DFT results

- a-HfO2 (6.7 OH/nm²), reaction CHO2* + H2O → HCOOH + OH* at a full inhibitor layer of HCOOH (bound by HCOOH + OH* → CHO2* + H2O; 6.7 per nm²), 1.19 nm² supercell, gas pressure 10 Pa: transition-state theory on r²SCAN+rVV10 (remark: this method missed its lab check on layers' densities and losses; one patch of a glass that a learned potential made; with estimated vibrations) Arrhenius activation energy of desorption of the gaseous product (250 °C) 0.88 eV, log10 of the prefactor of desorption of the gaseous product in s⁻¹ (250 °C) 18.6, log10 of the rate constant of desorption of the gaseous product in s⁻¹ (250 °C) 10.0
- clean TiN (100) facet, reaction [C3H3N2]* + Ru(tmm)(CO)3 → [C3H3N2]Ru(tmm)(CO)2* + CO (Ru(tmm)(CO)3 = tricarbonyl(trimethylenemethane)ruthenium) at a full inhibitor layer of imidazole (bound by imidazole → C3H3N2* + ½ H2; 3.9 per nm²), less one molecule per cell,, 1.78 nm² of surface per supercell: rev-vdW-DF2//r²SCAN+rVV10 (remark: not checked against measurements) reaction energy (from the separated reactants to the adsorbed products) -0.21 eV, reaction energy (from the separated reactants to the separated products) -0.44 eV
- clean Ru(10-10), reaction MoOCl4 → MoOCl3* + Cl*, 0.92 nm² supercell, gas pressure 10 Pa: transition-state theory on r²SCAN+rVV10 (remark: this method missed its lab check on sticking probabilities; a bond of the adsorbed molecule is much longer than in the gas; other bonds change too; r2SCAN+rVV10's magnetism here may be an artefact) log10 of the net rate per site in s⁻¹, ignoring competing reactions (150 °C) 4.2, log10 of the net rate per site in s⁻¹, ignoring competing reactions (250 °C) 4.2, log10 of the net rate per site in s⁻¹, ignoring competing reactions (350 °C) 4.1, log10 of the net rate per site in s⁻¹, ignoring competing reactions (450 °C) 4.1
- clean W(110), reaction [C2H3O2]* + WF6 → F* + [C2H3O2]WF5* at a full inhibitor layer of acetic acid (bound by AcOH → C2H3O2* + ½ H2; 7.4 per nm²), less one molecule per cell,, 1.48 nm² supercell, gas pressure 10 Pa: transition-state theory on optB88-vdW//r²SCAN+rVV10 (remark: not checked against measurements; a higher saddle may lie on the way; an unconfirmed saddle; the adsorbed precursor is ionized, so this holds only at about one per cell; the product can fall back, so it assumes a further step that takes 1 s; with estimated vibrations) log10 of the net rate per site in s⁻¹, ignoring competing reactions (250 °C) -18.6, log10 of the net rate per site in s⁻¹, ignoring competing reactions (400 °C) -14.6, log10 of the net rate per site in s⁻¹, ignoring competing reactions (550 °C) -13.4
- methylated amorphous SiO2 (a model of SiOCH), with 2.8 Si-CH3 and 1.4 OH per nm², carrying the product of O-H* + Mo(C6H6)2 → O-Mo(C6H6)(C6H6·H)*, reaction Mo(C6H6)(C6H6·H)* + H2 → Mo(C6H6·H)(H2)* + C6H6 (with the co-reactant's H-H bond parted), 1.45 nm² cell: HSE06-D3(BJ)//r²SCAN+rVV10 (remark: not checked against measurements; one patch of a glass that a learned potential made; the slab may have a lower form) reaction energy (from the separated reactants to the separated products) 0.63 eV
- clean Cu(111), dicarbonyl(cyclopentadienyl)cobalt adsorbed on a full inhibitor layer of butanethiol (bound by BuSH → C4H9S* + ½ H2; 6.1 per nm²), less one molecule per cell,, 1.48 nm² of surface per supercell: transition-state theory on optB88-vdW//r²SCAN+rVV10 (remark: not checked against measurements; with estimated vibrations) log10 of the rate constant of molecular desorption in s⁻¹ (150 °C) 10.8, log10 of the rate constant of molecular desorption in s⁻¹ (250 °C) 12.0, log10 of the rate constant of molecular desorption in s⁻¹ (350 °C) 12.8